Q: What does DFT-HSE06 give for AlCu2Pd [F-43m]?
A: The softest optical mode frequency at q = 0 (negative if unstable) is 141.9 cm⁻¹.

Q: What does DFT-HSE06 give for Al2ZnO4 spinel?
A: The calculated smallest direct gap is 5.981 eV.

Q: What does evGW0@r2SCAN give for HgMgO2 [R-3m] (pressure: 4 GPa)?
A: The calculated electronic band gap is 3.2 eV.

Task: estimate the DFT-r2SCAN result for W5V3 [P4/mmm] (at the lattice parameters of Ta3W5).
Answer: average nearest-neighbour interatomic distance 2.776 Å and ⟨d⟩ from the V site to its 8 NNs 2.782 Å